Calculated properties

With r²SCAN, we obtain for Sr2CuSi (11-20) (R3m) (4.2 Å film) a work function Φ of 2.69 eV.
Calculations on MgAuIn (110) (F-43m) (11.4 Å film) with PBEsol yield a work function Φ of 4.12 eV.
With PBEsol, we obtain for hexagonal FeGe (10-11) (P6/mmm) (7.7 Å film) a work function Φ of 4.78 eV.
Calculations on TiTa2C2 (110) (C2/c) (8.8 Å film) with r²SCAN yield a work function Φ of 3.72 eV.
With r2SCAN+SOC, we obtain for sulfur-site arsenic in a sheet of NbS2 (1 in 24) a work function Φ of 5.55 eV.
With r²SCAN, we obtain for a slab model of the (100) surface of Ta4Co5 (about 12 Å thick ({110} on the underlying cubic axes), with Ni for the outermost Co) a work function Φ of 4.14 eV.
Calculations on Ni6Zn2C (111) (Fm-3m) (8.3 Å film) with HSE06 yield a work function Φ of 5.08 eV.
Calculations on the (110) surface of TaWCr2 (Fm-3m) (8.6 Å film) with HSE03+SOC yield a work function Φ of 4.88 eV.